DFT results

Task: estimate the r²SCAN result for SrBa4B3N6 (space group Im-3m).
Answer: barium 5d density of states at the Fermi energy per eV per barium atom 1.56, strontium 4d density of states at the Fermi energy per eV per strontium atom 1.06, boron 2p density of states at the Fermi energy per eV per boron atom 0.32 and nitrogen 2p density of states at the Fermi energy per eV per nitrogen atom 0.084

Q: What does r²SCAN give for Ti8GeBi2 (space group C2/m)?
A: The titanium 3d density of states at the Fermi energy per eV per titanium atom is 0.81, the germanium 4s density of states at the Fermi energy per eV per germanium atom is 0.009, the germanium 4p density of states at the Fermi energy per eV per germanium atom is 0.069, the bismuth 6s density of states at the Fermi energy per eV per bismuth atom is 0.012 and the bismuth 6p density of states at the Fermi energy per eV per bismuth atom is 0.074.

Task: estimate the r²SCAN result for intermetallic Sr2Cu3AuSn4 (space group P-4m2).
Answer: strontium 4d density of states at the Fermi energy per eV per strontium atom 0.35, copper 3d density of states at the Fermi energy per eV per copper atom 0.11, gold 5d density of states at the Fermi energy per eV per gold atom 0.12, tin 5s density of states at the Fermi energy per eV per tin atom 0.067 and tin 5p density of states at the Fermi energy per eV per tin atom 0.48

Task: estimate the r²SCAN result for intermetallic Y6Mg23Ga (space group Fm-3m).
Answer: yttrium 4d density of states at the Fermi energy per eV per yttrium atom 1.10, gallium 4s density of states at the Fermi energy per eV per gallium atom 0.011 and gallium 4p density of states at the Fermi energy per eV per gallium atom 0.31